compound, space group, system, functional, remark, result
monoclinic Hf3ZrSi8, "Cm, #8", -, DFT (r2SCAN), -, transverse wave speed cT in a polycrystalline solid 3.708 km/s; elastic-constant Debye temperature TD 480.4 K
orthorhombic Sc6CoAg2, "Amm2, #38", "Y(Sc) (site 2 of 4), 1 in every 18 substituted", DFT (r2SCAN), "doubtful: the cells may differ in a second way, such as a distortion that only some of them made, so their differences needn't come from the stated change", DOS near EF (about ±0.4 eV) 1.234 states/eV per atom
WIrCo2, -, "slab cut parallel to the (010) plane, thickness ≈ 9 Å, indexed as {10-10} in the underlying hexagonal cell, Ni substituted for the outermost Ir", hybrid DFT (HSE06), doubtful, work function Φ 4.6 eV
tetragonal Ti8MnCu3, "P4/mmm, #123", "Ni(Cu) (site 1 of 2), 1 in every 12 substituted", DFT (r2SCAN), -, DOS near EF (about ±0.4 eV) 0.946 states/eV per atom
tetragonal Na2HgSe2, "I4/mmm, #139", "V(Hg) (q = 0), supercell size: 25 atoms, reference: pure elements", DFT-LDA, doubtful: it includes the strain energy of another functional's geometry, E_f 2.5 eV
Sr2LaInTe4, P2/m, "neutral In-on-Te antisite (next to 2 In, 1 La and 3 Sr), 32-atom cell, from the pure elements", hybrid DFT (HSE06), doubtful: it includes the strain energy of another functional's geometry, E_f 3.8 eV
orthorhombic Pb4CdTe2S3, "Immm, #71", -, hybrid DFT (HSE06), -, V/N 29 A^3/atom
tetragonal IrRh3 (100) surface, "I4/mmm, #139", 9.5 Å thick, DFT (PBEsol), doubtful, DOS near EF (about ±0.2 eV) 1.406 states/eV per atom
tetragonal In2AlAs2Sb, "I-4m2, #119", -, PET-OMat-S (machine-learned potential), -, V/N 29 A^3/atom
monoclinic V2Sn3Se10, "C2/m, #12", "2D sheet, 2 ML", HSE06+D3(BJ), -, net magnetization 0.2 Bohr magnetons per atom
orthorhombic SrY3In2 (110) surface, "Pmc21, #26", 9.3 Å thick, BLYP, -, DOS near EF (about ±0.2 eV) 1.035 states/eV per atom
triclinic Hf2ZrTiS8, "P1, #1", "As(S) (site 8 of 8), 1 in every 16 substituted", SevenNet-0+D3(BJ) (machine-learned potential), -, energy of substitution 2.3 eV